Computed values

BiSb5Te5Se (No. 156)
functional: DFT-LDA
mixing energy relative to Bi6Te5Se and Sb6Te5Se in the P3m1 structure: 10.94 meV per atom